transition-state theory with Eckart tunneling on r²SCAN-D4//ωB97X-D3(BJ) gives the bimolecular gas-phase exchange AlH(CH$_3$)$_2$ + SiH$_2$I$_2$ → AlH(CH$_3$)I + SiH$_2$ICH$_3$ (remark: not checked against measurements) a log10 of the high-pressure-limit rate constant (cm³ molecule⁻¹ s⁻¹) at 100 °C of -25.5, a log10 of the high-pressure-limit rate constant (cm³ molecule⁻¹ s⁻¹) at 200 °C of -23.3, a log10 of the high-pressure-limit rate constant (cm³ molecule⁻¹ s⁻¹) at 300 °C of -21.9 and a log10 of the high-pressure-limit rate constant (cm³ molecule⁻¹ s⁻¹) at 400 °C of -20.8.
RPBE gives Ti$_\text{Al}$ in nickel monoaluminide (NiAl) (Pm$\bar{3}$m, No. 221) (remark: not checked against measurements) a formation energy relative to the most stable Ti site in the extreme Ni-rich limit, where a native defect has zero formation energy of 0.00 eV, a formation energy relative to the most stable Ti site in the extreme Al-rich limit, where a native defect has zero formation energy of 0.00 eV and an E$_f$ − E$_f$,min for Ti sites at mid-range chemical potentials of 0.00 eV.
HSE06 at r²SCAN's lattice predicts that Al on Hf's site next to interstitial H in HfO2 (Pca21) (charge -2, C1 symmetry) has a shortest defect bond length d_H-Hf from a single-k-point calculation in the 96-site supercell of 1.988 Å.
ωB97M-V/SMD//B3LYP-D4 predicts that peracetic acid (PAA) oxidation of the Si–Si bond of the Si model cluster SiH(SiH$_3$)(OH)–SiH$_3$ in aqueous solution (multistep oxidation in 1 M etchant with 3 extra explicit solvent waters) (remark: this method missed its lab check) has a ΔG$_{RC}$ relative to isolated reactants (T = 25 °C) of 18.2 kJ/mol, a G$_{rel}$ of the intermediate (adduct, 25 °C, separated reactants as reference) of 71.0 kJ/mol, a relative Gibbs energy of TS2 at 25 °C (forming Si–O, breaking Si–Si and O–O, separated reactants = 0) of 84.4 kJ/mol and a Gibbs free energy change from the separated reactants to the product complex at 25 °C of -514.0 kJ/mol.
PBE0-D3(BJ) gives the gas-phase reaction Al(CH3)BrCl → AlCl + CH3Br (remark: not checked against measurements) a 298 K enthalpy of reaction of 284.8 kJ/mol and a reaction entropy change, ΔS$_r$, at 298 K and 1 bar of 121 J/(mol K).
PBEsol gives Zn+Si co-substituted rocksalt AlN (cation-site fractions: 8.33% Zn, 8.33% Si) (0 GPa, Al$_{40}$Zn$_4$Si$_4$N$_{48}$ quasirandom supercell, single configuration) (remark: the same calculation in r2SCAN+rVV10 missed its lab check) an energy difference from the wurtzite phase, E − E$_{wurtzite}$ of 286.3 meV per formula unit.
r²SCAN+rVV10 gives one H2 molecule in amorphous SiOCN with 11% H (modelled as Si40O40N18C10H14) (at one cell's lowest site, centred 2.63 Å from the nearest atom of the undisturbed glass, closest contact H to H 2.58 Å) (remark: not checked against measurements; the glass is a bond-switching model) an incorporation energy relative to the isolated gas species (negative if bound) of -0.14 eV and a zero-point correction to the dissolution energy of 0.05 eV.
LAK + Landauer transport gives the O interstitial solute at the 64° (8 $\bar{9}$ 1 12)/(3 2 $\bar{5}$ $\bar{1}$8) asymmetric GB in hcp-Ru (ML-potential energy ranking 3 of 159 (1 = lowest energy), solute loading 0.8 atoms per nm²) (remark: the same calculation in r2SCAN missed its lab check on pure metals' clean boundaries) an excess specific resistance relative to the clean boundary of 0.012 fΩ m², a RA of 0.711 fΩ m², an average probability that an electron coming from the (8 $\bar{9}$ 1 12) grain is reflected of 54.2 %, an average probability that an electron coming from the (3 2 $\bar{5}$ $\bar{1}$8) grain is reflected of 56.1 % and a Landauer conductance per unit area of 0.7764 ×10¹⁵ S/m².
HSE06 predicts that Sn-doped monoclinic HfO$_2$ (P21/c) with 25% of cation sites substituted (0 GPa, Hf$_{24}$Sn$_8$O$_{64}$ quasirandom supercell, single configuration) has a mean static k value at fixed strain of 18.2, a lowest principal clamped static permittivity ε^S of 14.1, a middle eigenvalue of the static dielectric tensor at fixed strain of 18.2 and a largest principal static dielectric constant at fixed strain of 22.3.
LAK predicts that F_O in orthorhombic Hf$_{0.5}$Zr$_{0.5}$O$_2$ between TiN(111) electrodes with 5.6 extra O per nm² (2.0 Å from the outermost electrode layer at interface 1, site with 2 Hf + 3 Ti nearest neighbours, areal density 6.3×10¹³ cm⁻²) (remark: one site in one model; the defect moves or rebonds away from this site) has a Bader electron transfer from the defect to the electrode of 0.38 and a net Bader charge of the F atom of -0.86 e.
r²SCAN+rVV10 predicts that dichlorobis(cyclopentadienyl)hafnium adsorbed on amorphous SiO$_2$ surface with an OH density of 4.1 nm⁻² (slab cell with a surface area of 1.45 nm²) (remark: not checked against measurements; one patch of a glass that a learned potential made; the reference surface relaxed to a lower form; the slab has a lower form) has an adsorption energy for molecular (undissociated) adsorption, negative if favorable of -1.31 eV.
r²SCAN-D4//PBE0-D3(BJ) predicts that the gas-phase reaction PbEt4 → PbEt3 + Et has a ΔH$_{diss}$(298 K) of the bond of 181.3 kJ/mol.
PBE0-D3(BJ)/SMD//B3LYP-D4 predicts that the aqueous cleavage of the Si-N bond of Si(OH)2-NH in the ring Si(OH)2NH(SiH2NH) (a cluster model of silicon nitride) by HF with H3O⁺ (extra explicit H2O: 3, etchant: 1 mol/L, preassociated, mechanism: associative) (remark: this method missed its lab check) has a ΔG$_{RC}$ relative to isolated reactants (T = 25 °C) of -12.7 kJ/mol, a G$_{rel}$ of the intermediate (adduct, 25 °C, separated reactants as reference) of -71.0 kJ/mol, a relative free energy of TS2 at 25 °C (Si-N cleavage, separated reactants taken as zero) of -66.8 kJ/mol and a Gibbs free energy change from the separated reactants to the product complex at 25 °C of -139.0 kJ/mol.
CCSD(T)//ωB97X-D3(BJ) predicts that gas-phase C$_2$H$_5$Br fragmentation yielding CH$_2$Br and CH$_3$ (parent molecule: bromoethane) (remark: not checked against measurements) has a dissociation energy at 0 K of 3.80 eV.
r²SCAN+rVV10 on rescaled PBEsol geometries gives the (3 $\bar{1}$ 1) free surface of iridium (Ir) (Fm$\bar{3}$m, No. 225) (non-reconstructed, misoriented from the (100) plane) (remark: not checked against measurements) an electron work function of 5.39 eV.
HSE06 gives a single H2O inserted as an intact molecule or an OH pair into a low-density (5.53 g/cm³) a-InGaZnO$_4$ model (at a site beside a void where it rests at charge 0 as two hydroxyls, with O bonded to Zn at 1.96 Å, In at 2.22 Å, and O bonded to In at 2.23 Å, In at 2.23 Å, In at 2.57 Å) (remark: a learned potential made the glass; not checked against measurements, and a related check on crystals missed; one site in one model; includes a lasting rearrangement of the glass) an energy difference ΔE (two hydroxyls minus intact molecule) of -0.41 eV.
PBE0-D3(BJ)/SMD//B3LYP-D4 with no outer waters predicts that the aqueous conversion of [La(NH3)(H2O)7]³⁺ (square antiprismatic, singlet) to [La(NH3)(H2O)9]³⁺ (bicapped square antiprismatic, singlet) (balanced with H2O(l)) (remark: not checked against measurements) has a standard ΔG at 25 °C of 28.0 kJ/mol.
r²SCAN+rVV10 gives tetrakis(dimethylamido)hafnium adsorbed on a full inhibitor layer of methanethiol (bound by MeSH → CH3S* + ½ H2; 6.1 per nm²) on bare (111) face of copper (slab cell with a surface area of 1.48 nm²) a d$_{min}$(N_molecule–H_inhibitor) of 2.57 Å, a Hf height of the precursor above the pristine layer's top heavy atom of 3.6 Å and a net Bader charge of the adsorbed molecule of 0.01 e.
optB88-vdW//rev-vdW-DF2 predicts that the reaction CH3C(C)C(C)CH3* → 2 CH3CC* on Ru/Si-terminated CsCl-type RuSi(110) (remark: not checked against measurements) has a reaction energy E$_{rxn}$, non-interacting separate adsorbates of 0.97 eV.
DD-PBE0 predicts that N on O's site in amorphous In-Ga-Zn oxide (In:Ga:Zn = 5:1:6) (at an O site originally bonded to Zn at 1.97 Å, In at 2.05 Å, In at 2.12 Å, Zn at 2.33 Å) (remark: a learned potential made the glass; not checked against measurements, and a related check on crystals missed; one site in one model) has a V_O filling energy per ½N$_2$ (charge 0 vacant, -1 occupied, ε$_F$ at the CBM, negative if energy is released) of 0.73 eV and a V_O filling energy per ½N$_2$ (charge +2 vacant, -1 occupied, ε$_F$ at the CBM, negative if energy is released) of 0.32 eV.
B2GP-PLYP-D3(BJ)//ωB97X-D3(BJ) gives dissociative electron attachment to gas-phase CHI yielding CI⁻ + H (remark: not checked against measurements; a ground state's spin is unsure) a minimum energy thermochemically required for the reaction at 0 K of 1.66 eV.
ωB97X-D3(BJ) gives the entrance complex for the MoF$_5$ + SiCl$_3$F abstraction channel of the gas-phase MoF$_6$ + SiCl$_3$ reaction (doublet state) a Mo-F bond length (bond that breaks during the reaction) of 1.82 Å, a molybdenum-fluorine bond order from Mayer analysis for the bond that the reaction breaks of 0.96, a r(Si–F) for the bond made in the reaction of 3.45 Å and a Si–F Mayer BO (bond made in the reaction) of 0.00.
optB88-vdW//rev-vdW-DF2 predicts that adsorbed MoO(C$_2$H$_5$)F$_3$ on Mo(110) (remark: the same calculation in rev-vdW-DF2 missed its lab check; some starts fell apart, so it may be short-lived) has an energy of formation from Mo(s), CH$_4$(g), HF(g), H$_2$O(g) and H$_2$(g) of -3.53 eV.
PBEsol (partly with r²SCAN force constants) + T-matrix and Boltzmann transport predicts that H$_\text{i}$ in B3 aluminum phosphide (charge state +1, free-carrier scattering neglected, defect concentration 1 × 10²⁰ cm⁻³) (remark: the same calculation in r2SCAN missed its lab check on dopants that give free carriers; the defect's scattering is probably a little low; rough, as an atom is too loosely held to be harmonic; rough, as it relaxed to another structure than r2SCAN's; that move may be an artifact of one k-point) has a mode-averaged phonon-defect scattering rate at 1 THz with only the interatomic force constants (IFCs) perturbed of 1.4 ns⁻¹, a mode-averaged phonon-defect scattering rate at 1.5 THz with only the interatomic force constants (IFCs) perturbed of 17 ns⁻¹, a mode-averaged phonon-defect scattering rate at 2 THz with only the interatomic force constants (IFCs) perturbed of 170 ns⁻¹, a mode-averaged phonon-defect scattering rate at 3 THz with only the interatomic force constants (IFCs) perturbed of 75 ns⁻¹, a mode-averaged phonon-defect scattering rate at 4 THz with only the interatomic force constants (IFCs) perturbed of 62 ns⁻¹ and a mode-averaged phonon-defect scattering rate at 6 THz with only the interatomic force constants (IFCs) perturbed of 64 ns⁻¹.